| crystal | space group | theory | remark | mean distance between the Hg site and its first-shell neighbors [angstrom] |
|---|---|---|---|---|
| Ba2Ca2Hg2AsPBi2 | Cm, #8 | DFT-r2SCAN | doubtful: the result may have an error that comes from the set-up or the analysis | 2.943 |